First-principles data

PET-OMat-S (machine-learned potential) predicts that Hg2 S1 Se1 (I4̄2d, tetragonal) has a volume per atom of 28.8 Å³ per atom.
MACE-MPA-0 (machine-learned potential) gives CaAl2B2O7 (R32) (at 4 GPa) a volume per atom of 13.0 Å³ per atom.